r2SCAN predicts that Sr3Zn4Si4 [Immm] has a mean Bader charge (Sr) of 1.37 e, a mean Bader charge (Zn) of -0.12 e and a mean Bader charge (Si) of -0.91 e.